First-principles data

[TPSS] CdSnMgO3 [Pmm2]: effective mass of electrons = 0.43 m0
[PBEsol] Pb2GeSn [P-6m2, No. 187]: mean atomic volume = 33.1 A^3/atom
[r²SCAN] MnFe2 intermetallic [P-3m1, No. 164], -1.5% (0001) biaxial strain: computed energy band gap = 0.00 eV
[PBE] MnFe2Co2 intermetallic [Fmmm, No. 69], -3% (001) biaxial strain: mean atomic volume = 10.8 A^3/atom